Computed values

Crystal; Case; Functional; Remark; Shortest Ge–F bond [Å]; Largest bonded Ge–F distance [Å]; Germanium–copper bond distance to the surface [Å]; z − z(top heavy atom of the adsorbate-free surface) [Å]
bare Cu(111); Ge atom (bonded to 4 F, and to Cu of the surface) of intact adsorbed GeF4, coverage 1.14 per nm²; r²SCAN+rVV10; at best metastable, as a reacted form is lower; 1.71; 1.97; 2.31; 2.1